DFT results

Crystal, Space group, Theory, ρ [g/cc], Energy relative to competing phases [meV atom⁻¹]
CdInMoO4, "Imma, no. 74", r2SCAN+U, 6.73, 6